DFT results

## amorphous Al2O3 film on amorphous In3GaZn2O8, added F atom (bonded to 1 Ga at 1.90 Å and 1 In at 2.24 Å with an angle of 111°; 1.2 Å into the amorphous In3GaZn2O8 from the interface) at an O vacancy with added F (charge +1; 1.2 Å into the amorphous In3GaZn2O8 from the interface) in a stack
HSE06 ΔSCF results
remark: atoms' shifts narrowly missed their lab check; one small model of the interface
core-level F 1s binding energy (from the valence band maximum of amorphous In3GaZn2O8, calibrated to one measured line): 683.06 eV

## bare (110) face of RuAl, surface Al atom (bonded to 6 Ru and 2 Al, and to C and Pt of the adsorbate; 0.2 Å above the adsorbate-free surface's top heavy atom) beside intact adsorbed Pt(MeCp)Me3, coverage 1.00 × 10¹⁴ cm⁻²
r2SCAN ΔSCF on r2SCAN+rVV10 geometries results
remark: its lab check passed, but had no case like this; partly dissociated, with a bond stretched by over 18%; its calibration, in a metal, may not carry over; at best metastable, as a reacted form is lower
core-level Al 2p3/2 binding energy (from the Fermi level, calibrated to one measured line): 72.49 eV

## HZO (Pc), W on the Hf site adjacent to Al on the Zr site (W_Hf–Al_Zr), polar orthorhombic phase, Hf and Zr in alternate (001) planes, charge 0, spin 1/2, about C1 symmetry, nucleus: Zr with 7 O at 2.03 to 2.31 Å, 3.45 Å from the atom with the most spin
DD-PBE0 on HSE06 geometries results
remark: hardly checked against measurements for such a metal; the isotropic part is numerically unsure by about 3 MHz; the isotropic part lacks core polarization
isotropic ⁹¹Zr hyperfine coupling a: -9.04 MHz

## diamond cubic silicon, Cr at an interstitial site adjacent to a substitutional Sn dopant (Cr_i–Sn_Si), charge +1, spin 5/2, about C2v symmetry, nucleus: Cr with 9 Si at 2.48 to 2.78 Å and 1 Sn at 2.84 Å, part of the defect and with the most spin
HSE06 results
net spin on the atom (in its Voronoi cell): 3.994 electrons
net s spin on the atom (in its PAW sphere): 0.033 electrons
net p spin on the atom (in its PAW sphere): 0.038 electrons
net d spin on the atom (in its PAW sphere): 3.734 electrons